Simulation summary

* pair of neutral Fe and Ir atoms in vacuum, lowest electronic state found, relative to the separate atoms: scalar-relativistic CCSD(T) (remark: not checked against measurements) interatomic potential at 0.3 Å 10923.8 eV, interatomic potential at 0.35 Å 7225.9 eV, interatomic potential at 0.9 Å 235.2 eV
* pair of neutral Fe and Lu atoms in vacuum, lowest electronic state found, relative to the separate atoms: scalar-relativistic LDA (remark: not checked against measurements) interatomic potential at 0.7 Å 645.5 eV, interatomic potential at 0.8 Å 353.6 eV, interatomic potential at 0.9 Å 198.1 eV, interatomic potential at 1 Å 113.2 eV, interatomic potential at 1.1 Å 64.69 eV, interatomic potential at 1.2 Å 36.00 eV
* pair of neutral Cr and Xe atoms in vacuum, lowest electronic state found, relative to the separate atoms: scalar-relativistic PBE0 (remark: not checked against measurements) interatomic potential at 1.3 Å 54.52 eV, interatomic potential at 1.4 Å 37.20 eV, interatomic potential at 1.5 Å 25.65 eV, interatomic potential at 1.6 Å 17.83 eV, interatomic potential at 1.8 Å 8.798 eV, interatomic potential at 2 Å 4.321 eV
* pair of neutral Se and La atoms in vacuum, lowest electronic state found, relative to the separate atoms: scalar-relativistic Hartree-Fock (remark: not checked against measurements) interatomic potential at 2.2 Å -1.712 eV
* pair of neutral F and Rb atoms in vacuum, lowest electronic state found, relative to the separate atoms: scalar-relativistic MP2 (remark: not checked against measurements) interatomic potential at 0.45 Å 938.4 eV, interatomic potential at 0.5 Å 700.0 eV, interatomic potential at 0.6 Å 409.0 eV, interatomic potential at 0.7 Å 240.1 eV, interatomic potential at 0.8 Å 140.1 eV, interatomic potential at 0.9 Å 82.67 eV
* pair of neutral As and Sn atoms in vacuum, lowest electronic state found, relative to the separate atoms: scalar-relativistic r²SCAN (remark: not checked against measurements) interatomic potential at 1.3 Å 47.08 eV, interatomic potential at 1.4 Å 30.12 eV, interatomic potential at 1.5 Å 18.84 eV, interatomic potential at 1.6 Å 11.21 eV, interatomic potential at 1.8 Å 2.605 eV, interatomic potential at 2 Å -1.074 eV
* pair of neutral C and Ca atoms in vacuum, lowest electronic state found, relative to the separate atoms: scalar-relativistic Hartree-Fock (remark: not checked against measurements) interatomic potential at 0.35 Å 817.5 eV, interatomic potential at 0.4 Å 591.1 eV, interatomic potential at 0.45 Å 442.9 eV, interatomic potential at 0.5 Å 340.5 eV, interatomic potential at 0.6 Å 205.3 eV, interatomic potential at 0.7 Å 120.9 eV
* pair of neutral He and Au atoms in vacuum, lowest electronic state found, relative to the separate atoms: scalar-relativistic Hartree-Fock (remark: not checked against measurements) interatomic potential at 0.8 Å 52.95 eV, interatomic potential at 0.9 Å 32.84 eV, interatomic potential at 1 Å 20.62 eV, interatomic potential at 1.1 Å 13.10 eV, interatomic potential at 1.2 Å 8.469 eV, interatomic potential at 1.3 Å 5.615 eV